r²SCAN+rVV10 with HSE06 band edges gives Mn incorporated on the In sublattice in ordered In0.75Al0.25Sb (I-42m) (site 4d at 0 0.5 0.25) (remark: further charges may be stable) a (0/-) acceptor level above the valence band of 0.14 eV and a (0/-) acceptor level below the conduction band of 0.69 eV.
r²SCAN predicts that Si incorporated on the Al sublattice adjacent to Li incorporated on the Al sublattice in wurtzite AlN has a (+/0) donor level above the valence band of 0.20 eV and a (0/-) acceptor level above the valence band of 0.89 eV.
r²SCAN with HSE06 band edges predicts that La on Ca's site in CaSi(BO3)2 (R-3) has a (2-/3-) triple acceptor level above the valence band of 7.50 eV and a (2-/3-) triple acceptor level below the conduction band of 0.36 eV.
r²SCAN with HSE06 band edges gives F incorporated on the O sublattice in Nb2O2(SO4)3 (Pna2_1) (site 4a at 0.12 0.65 0.23) (remark: further charges may be stable) a (+/0) donor level above the valence band of 3.44 eV and a (+/0) donor level below the conduction band of 1.31 eV.